With r²SCAN+U+rVV10, we obtain for K2NiCl4 (space group I4/mmm) a shortest Ni–Cl distance of 2.39 Å and a shortest K–Cl distance of 3.08 Å. Calculations on Sc₃Cu₂Zn₉ (space group Immm) with DFT-r2SCAN yield a nearest-neighbour spacing d(Zn–Zn) of 2.46 Å, a shortest Cu–Zn distance of 2.50 Å, a shortest Sc–Cu distance of 2.77 Å and a shortest Sc–Zn distance of 2.92 Å. With DFT-r2SCAN, we obtain for YScAl (space group Cmcm) a shortest Sc–Al distance of 2.89 Å and a shortest Y–Al distance of 3.13 Å. With DFT-r2SCAN, we obtain for calcium magnesium silicide (space group P6̄2m) a shortest Mg–Si distance of 2.77 Å and a shortest Ca–Si distance of 3.08 Å. With DFT-r2SCAN, we obtain for Y₂RhSi₂ (space group C2/m) a shortest Rh–Si distance of 2.42 Å, a nearest-neighbour spacing d(Si–Si) of 2.54 Å and a shortest Y–Si distance of 2.89 Å. Calculations on Cu2Ag (space group I4/mmm) with DFT-r2SCAN yield a nearest-neighbour spacing d(Cu–Cu) of 2.46 Å, a shortest Cu–Ag distance of 2.70 Å and a nearest-neighbour spacing d(Ag–Ag) of 2.84 Å. Calculations on Fr₄CrPo₄ (space group I4̄2m) with r²SCAN+rVV10 yield a shortest Cr–Po distance of 2.66 Å and a shortest Fr–Po distance of 3.98 Å. With DFT-r2SCAN, we obtain for Sr2MgZn3Al4 (space group P-4m2) a shortest Zn–Al distance of 2.57 Å, a shortest Mg–Al distance of 2.72 Å and a shortest Sr–Zn distance of 3.34 Å. Calculations on Yb2Tl (space group Pnma) with DFT-r2SCAN yield a shortest Yb–Tl distance of 3.13 Å. Calculations on ScMgZn2 (space group Cmcm) with DFT-r2SCAN yield a shortest Mg–Zn distance of 2.75 Å and a shortest Sc–Zn distance of 2.86 Å. With DFT-r2SCAN, we obtain for Ca₂PtZn₅ (space group Cmcm) a nearest-neighbour spacing d(Zn–Zn) of 2.48 Å, a shortest Pt–Zn distance of 2.53 Å, a shortest Ca–Pt distance of 3.02 Å and a shortest Ca–Zn distance of 3.04 Å. Calculations on PaGeO4Br (space group C2/m) with DFT-r2SCAN yield a shortest Ge–O distance of 1.73 Å, a shortest Pa–O distance of 2.09 Å and a shortest Pa–Br distance of 2.96 Å. With r²SCAN+rVV10, we obtain for Sr₂ZnAsP (space group P2₁/m) a shortest Zn–P distance of 2.25 Å, a shortest Zn–As distance of 2.52 Å and a shortest Sr–P distance of 2.92 Å. Calculations on KLaRhO₃ (space group C2/m) with DFT-r2SCAN yield a shortest Rh–O distance of 1.94 Å, a shortest La–O distance of 2.37 Å and a shortest K–O distance of 2.73 Å. With DFT-r2SCAN, we obtain for Y₆Se₂S₃ (space group R3̄m) a shortest Y–S distance of 2.75 Å and a shortest Y–Se distance of 2.87 Å. With DFT-r2SCAN, we obtain for Y₂Ir₃PtGe₄ (space group P4̄m2) a shortest Ir–Ge distance of 2.39 Å, a shortest Pt–Ge distance of 2.52 Å and a shortest Y–Ir distance of 3.17 Å.